First-principles data

Within PBEsol+DMFT, ordered Fe<sub>3</sub>Ga<sub>0.5</sub>Al<sub>0.5</sub> [P4/mmm] is found to have a long-time d-shell moment in the paramagnet (maximum over sites) of 1.752 μB and a maximum short-time (τ = 0) d-shell moment of 2.306 μB.
Within PBEsol, a (101) slab of NiTi<sub>2</sub> (about 14 Å thick ({310} on the underlying cubic axes), with Sc for the outermost Ti) is found to have an average distance from each atom to its closest neighbor of 2.553 angstrom, an out-of-plane distance between the outermost atoms of 13.45 angstrom and a substituent–host nearest-neighbor distance in the film of 2.602 angstrom.